When BaCaF4 (space group #141) is calculated with HSE06+BSE, the E_B of the lowest-lying direct exciton is 1.156 eV, the first bright exciton energy E_X is 7.735 eV and the refractive index at 589 nm including excitonic effects is 1.556.
When Y3HfZn4 (space group P4/mmm) (on the lattice of Sc3HfZn4) is calculated with PBEsol, the electronic density of states near the Fermi level (within about 0.2 eV) is 0.999 states/eV per atom.
When SnGe2Pb2 (space group #8) is calculated with r²SCAN, the avg. NN distance at the Pb site (4 neighbors) is 2.914 Å.
When zinc-blende BeSe (under biaxial strain of +1.2% in the (111) plane) is calculated with SevenNet-l3i5 (machine-learned potential), the strain energy E_s is 2.646 meV/atom and the half-trace of the in-plane stress tensor (compression negative) is 2.000 GPa.